Calculated properties

Ga2Al3Sb5 (Cm) (-4.5% biaxial strain in the (001) plane, other dimensions held) was studied in PBEsol+D3, where its theoretical band-gap energy equals 0.73 eV.